DFT results

Task: estimate the r²SCAN result for a Zn atom (neighbours O at 1.90, 1.90 and 2.02 Å; nearest metal Zn at 3.00 Å; 1.75 Å from the defect) at an O vacancy (charge +1; the missing O was bonded to 2 In, 1 Ga and 1 Zn; nearest metals Zn at 1.8 Å, In at 2.0 Å, Ga at 2.1 Å, In at 3.1 Å and Ga at 3.6 Å) in amorphous InGaZnO4 cooled from the melt at 3 K/ps (remark: a learned potential made the glass; it may ionize in a larger cell; this form is never the stable one in HSE06).
Answer: local s spin magnetization inside the PAW sphere 0.019 electrons, l = 1 projected spin population in the atom's PAW augmentation sphere 0.029 electrons and spin-up minus spin-down d occupation in the atom's PAW sphere 0.022 electrons